DFT-r2SCAN run on CaYMnZrO6 [Cc], (100) surface finished: surface energy = 1.13 J/m²
r2SCAN+U+rVV10 run on AuCr2SbO4 [No. 143] finished: largest atomic moment = 2.40 μB, magnetisation = 0.00 T, size of the spin polarisation at Fermi level = 0.00 %, lead of parallel spins over the best other order = -54 meV per magnetic atom
r2SCAN+DMFT at 600 K with no U on the anions, paramagnetic run on copper(II) metasilicate [No. 51], double counting: following, bands: r2scan, kelvin: 600 finished: paramagnet's largest lasting local moment along one axis by DMFT = 0.79 μB, largest instantaneous local moment along one axis by DMFT = 0.90 μB
r2SCAN+U run on Li2MgO2 [No. 142], no spin finished: formation energy = -2.32 eV per atom
r2SCAN+rVV10 run on HfGeTe3 [No. 62] finished: density = 6.64 g/cm³, energy above competing phases = 39 meV/atom, cohesive energy = 4.22 eV/atom
DFT-r2SCAN run on V9Cr3Cu3Ga4SiC4 [No. 146] finished: formation energy = -0.34 eV per atom
HSE06+D3 run on Mn(O2)(OH)2·4H2O [No. 15] finished: volume = 8.6 Å³ per atom
PBEsol+DMFT at 600 K with a fixed double counting, paramagnetic run on TiVMn3Sn [No. 156], double counting: fixed, bands: pbesol, kelvin: 600 finished: paramagnet's gap by DMFT = 0.0 eV, mass enhancement by DMFT = 1.79, electronic heat capacity coefficient γ by DMFT, per formula unit = 26.8 mJ/(mol K²), paramagnet's largest lasting local moment along one axis by DMFT = 0.96 μB, largest instantaneous local moment along one axis by DMFT = 2.15 μB